Calculated properties

| crystal | system | theory | remark | result |
|---|---|---|---|---|
| a-In-Zn-O (cation ratio In:Zn = 1:5) | In atom (bonded to 6 O at 2.09 to 2.44 Å), pristine structure from quench run 6 | HSE06 on r2SCAN geometries | such values missed their lab check, which had only other elements; a learned potential made the glass | ¹¹⁵In quadrupole coupling C_Q (eQV_zz/h) 163 MHz |
| amorphous In-Ga-Zn oxide (In:Ga:Zn = 3:1:1) | In atom (bonded to 6 O; 3.52 Å from the defect) at an O vacancy holding one H (charge -1; as H on metal; the missing O was bonded to 2 In and 2 Zn; nearest metals Zn at 1.7 Å, In at 2.2 Å, Zn at 2.3 Å, In at 2.6 Å and Zn at 3.7 Å) | r²SCAN | such values missed their lab check, which had only other elements; a learned potential made the glass; it may ionize in a larger cell; metals trap two of the electrons, and in HSE06 such forms are almost never as stable as charge +1; the sign means little, as η is near 1 | ¹¹⁵In quadrupole coupling C_Q (eQV_zz/h) 178 MHz; asymmetry parameter η of the electric field gradient tensor 0.95 |
| amorphous In-Ga-Zn-O (In:Ga:Zn = 10:1:1) | In atom (bonded to 6 O; 3.35 Å from the defect) at an O vacancy with one H 2.1 Å away (charge -1; as H on metal; the missing O was bonded to 3 In and 1 Zn; the metals nearest to the vacant site are In at 1.6 Å, In at 1.8 Å, Zn at 2.4 Å, In at 2.8 Å and In at 3.5 Å) | r²SCAN | such values missed their lab check, which had only other elements; a learned potential made the glass; it may ionize in a larger cell; metals trap two of the electrons, and in HSE06 such forms are almost never as stable as charge +1 | ¹¹⁵In quadrupole coupling C_Q (eQV_zz/h) -236 MHz; asymmetry parameter η of the electric field gradient tensor 0.31 |
| amorphous In-Ga-Zn-O (In:Ga:Zn = 1:3:6) | In atom (bonded to 5 O; 3.73 Å from the defect) at an O vacancy with one H 4.0 Å away (charge -1; as H on metal; the missing O was bonded to 2 Ga and 2 Zn; the metals nearest to the vacant site are Ga at 1.3 Å, Zn at 1.8 Å, Zn at 2.0 Å, Zn at 3.1 Å and Ga at 3.6 Å) | r²SCAN | such values missed their lab check, which had only other elements; a learned potential made the glass; metals trap two of the electrons, and in HSE06 such forms are almost never as stable as charge +1; includes a lasting rearrangement of the glass | ¹¹⁵In quadrupole coupling C_Q (eQV_zz/h) 250 MHz; asymmetry parameter η of the electric field gradient tensor 0.88 |